formula  functional  energy referenced to the starting point [eV]
Si: silicon with 1 N and 2 O added, and 2 Si removed, in charge state −1, structure 1f54c9  Ours   (PBEsol)  0.20
HfO2: the (−111) surface of monoclinic HfO2 with 1 O and 4 H added, structure 5bc45d  Ours   (PBEsol)  -1.59